First-principles data

- Ca4O19Ta6 [I23, No. 197]: HSE06 computed band gap 4.33 eV
- Li2O9Ti4 [P-3c1, No. 165]: r2SCAN+rVV10 ρ 3.89 g/cm3, decomposition energy ΔE_d (compound minus competing phases) 5 meV per atom, cohesive energy E_c 6.42 eV/atom
- B2Fe6Si [P-62m, No. 189]: r²SCAN computed band gap 0.00 eV
- O5Sc2Ti [Cmc2_1, No. 36]: r2SCAN+U shear modulus G 72 GPa, Young's modulus (Y) 189 GPa
- Bi2CaTe4(0001) [R-3m, No. 166]: r2SCAN+rVV10 specific surface energy 0.15 J/m^2
- InLiNa2P2 [Ibam, No. 72]: HSE06 computed minimum direct energy gap 1.81 eV, bandgap calculated with spin–orbit coupling (SOC) 1.80 eV, ρ 3.00 g/cm3, decomposition energy ΔE_d (compound minus competing phases) 27 meV per atom
- vanadium oxymonochloride (VOCl) [Pmmn, No. 59]: r2SCAN+U+rVV10 (remark: without scattering by spins) κ_ph,a (300 K, r2SCAN+U BTE) 23.62 W/m-K, lattice contribution to the thermal conductivity along b at 300 K (Peierls–Boltzmann equation, r2SCAN with a Hubbard U correction) 20.62 W/m-K, lattice thermal conductivity along the c axis at 300 K (BTE, r2SCAN+U) 1.58 W/m-K, average κ_L at 300 K without isotope scattering (r2SCAN+U, phonon BTE) 15.54 W/m-K, largest eigenvalue of the κ_lat tensor (r2SCAN+U+vdW, T = 300 K) 23.6 W/m-K
- Cu8K3S4Te2 [C2/m, No. 12]: r2SCAN+rVV10 shear modulus G 23 GPa, Young's modulus (Y) 59 GPa
- petzite Ag3AuTe2: r2SCAN+rVV10 formation enthalpy -0.08 eV/atom
- Tm2AlS [Cmcm]: r²SCAN (remark: without scattering by electrons; metallic, and in good metals electrons carry most of the heat; the lattice part leaves out scattering by electrons, so may be too high) a-axis lattice thermal conductivity at 300 K (r2SCAN, phonon BTE) 8.67 W/m-K, κ_ph(300 K) parallel to b from the Peierls–Boltzmann equation at the r²SCAN level 5.71 W/m-K, c-axis κ_lat at 300 K from first-principles Boltzmann transport (r²SCAN) 10.08 W/m-K, isotope-pure κ_ph at T = 300 K, averaged over directions (BTE, r2SCAN) 8.16 W/m-K, lattice thermal conductivity along the most conductive direction at 300 K (BTE, r2SCAN) 10.08 W/m-K
- C2DyMo [Pnma, No. 62]: anisotropic Eliashberg theory in r2SCAN T_c (anisotropic Eliashberg, r2SCAN, any SOC correction included) 2.7 K
- F10O2Sn3Sr [C2/m, No. 12]: r²SCAN atomic volume 14.4 Å^3/atom
- Ge2Te3 [C2/m, No. 12], temperature: 300, grain: 20: r2SCAN+rVV10 lattice thermal conductivity along the most conductive direction at 300 K (BTE, r2SCAN) 0.68 W/m-K, isotope-pure κ_ph at T = 300 K, averaged over directions (BTE, r2SCAN) 0.57 W/m-K, four-phonon contribution to the total scattering rate of heat-carrying phonons at 300 K (BTE, r2SCAN) 22.5 %, thermal-conductivity-weighted median phonon mean free path at 300 K from r2SCAN BTE calculations 3.8 nm, a-axis lattice thermal conductivity at 300 K (r2SCAN, phonon BTE) 0.64 W/m-K, κ_ph(300 K) parallel to b from the Peierls–Boltzmann equation at the r²SCAN level 0.68 W/m-K
- ordered Hf0.75Zr0.25N [Pm-3m, No. 221]: r²SCAN rms electron velocity at the Fermi level 10.94 10⁵ m/s, plasma energy along the a direction 9.03 eV, Drude plasma frequency for E ∥ b 9.03 eV, ω_p (E ∥ c) 9.03 eV
- hcp thulium(0001) [P6_3/mmc, No. 194]: r2SCAN+rVV10 specific surface energy 1.27 J/m^2
- Ag5Cl7 [P-1, No. 2]: r2SCAN+rVV10 ρ 5.06 g/cm3, decomposition energy ΔE_d (compound minus competing phases) 5 meV per atom, cohesive energy E_c 2.73 eV/atom, electronic DOS g(E_F) 0.31 per eV per atom
- ordered Ta0.5Nb0.5O2 [C2/m, No. 12]: HSE06 magnetic moment per atom 0.00 μB per atom
- orthorhombic Cr2Mo3O12 [Pbcn]: r2SCAN+U ρ 3.55 g/cm3, decomposition energy ΔE_d (compound minus competing phases) -21 meV per atom
- BaIn2Bi [Cmcm]: LDA computed band gap 0.00 eV
- 3R-copper scandium oxide: r²SCAN a-axis lattice thermal conductivity at 300 K (r2SCAN, phonon BTE) 19.47 W/m-K, κ_ph(300 K) parallel to b from the Peierls–Boltzmann equation at the r²SCAN level 19.47 W/m-K, c-axis κ_lat at 300 K from first-principles Boltzmann transport (r²SCAN) 29.78 W/m-K, thermal-conductivity-weighted median phonon mean free path at 300 K from r2SCAN BTE calculations 85.9 nm, isotope-pure κ_ph at T = 300 K, averaged over directions (BTE, r2SCAN) 23.38 W/m-K, four-phonon contribution to the total scattering rate of heat-carrying phonons at 300 K (BTE, r2SCAN) 17.3 %
- calcium manganese oxide (CaMnO3) [R-3, No. 148]: Meep, on r2SCAN+U with the gap of HSE06 WGP ER (λ = 193 nm) 35.5 dB, wire-grid polarizer transmittance at 193 nm 29 %
- MgS3Zn2 [Cmc2_1, No. 36]: r2SCAN, harmonic lowest zone-center optical phonon frequency from r2SCAN (imaginary modes shown as negative) 75 cm-1, highest zone-centre mode frequency from r²SCAN, neglecting LO–TO splitting 353 cm-1, lowest r2SCAN phonon frequency at zone-boundary points q = G/2 (negative if imaginary) 59 cm-1, frequency of the leading phonon instability in r²SCAN (negative, 0 if no mode is unstable) 0 cm-1, highest r2SCAN phonon frequency 393 cm-1, average phonon frequency (r2SCAN) 224 cm-1
- As2Bi2K5 [C2/m, No. 12]: G0W0@r2SCAN excited-electron lifetime at 2 eV from one-shot GW 3.2 fs, electron IMFP at 2 eV (G0W0) 0.98 nm, electron IMFP at 5 eV (G0W0) 0.6 nm, G0W0 hole lifetime at 2 eV 1.1 fs, G0W0 hole inelastic mean free path at 2 eV 0.2 nm
- CdIn3Li4(112) [P-4m2, No. 115]: r2SCAN+rVV10 vacuum work function 4.08 eV